DFT results

1. pristine Rh(111), surface Rh atom (bonded to 9 Rh, and to F of the adsorbate; level with the adsorbate-free surface's top heavy atom; one of 6 alike) beside reacted XeF2 (split into Xe (on Rh) and 2 × F (on Rh)), adsorbed at an areal density of 1.01/nm²: r²SCAN ΔSCF on r²SCAN+rVV10 geometries (remark: its lab check passed, but had no case like this; other products may be lower) Fermi-referenced Rh 3d5/2 XPS binding energy calibrated to a single measured peak 306.83 eV, ΔE_B(Rh 3d5/2) relative to the substrate line -0.39 eV, initial-state term of ΔE_B(Rh 3d5/2) relative to the substrate line -0.40 eV, relaxation contribution to the Rh 3d5/2 chemical shift with respect to the substrate peak 0.01 eV